{"formula": "tetragonal Ag2NaTaTe4", "sg": "P-42m, no. 111", "xc": "G0W0 with the Bethe-Salpeter equation (from r²SCAN)", "lowest direct exciton energy (G0W0+BSE) [eV]": 1.95, "calculated Eb of the optical-gap exciton [eV]": 0.43}